Simulation summary

- orthorhombic SiS2, at 8 GPa: PBE+D3(BJ) hole eff. mass (directional harmonic avg.) 0.836 mₑ
- CdHgSTe [P2], -1.5% biaxial strain in the (100) plane: PBE hole eff. mass (directional harmonic avg.) 0.487 mₑ, strain-induced change in total energy 2.749 meV per atom, mean in-plane stress σ∥ (positive = tensile) -0.980 GPa
- BaIn2HfO6 [P4/mmm]: PBE hole eff. mass (directional harmonic avg.) 0.694 mₑ
- Sr2ScTaO6 [Amm2], +3.6% shear strain between [001] and [100]: vdW-DF (remark: doubtful) hole eff. mass (directional harmonic avg.) 1.488 mₑ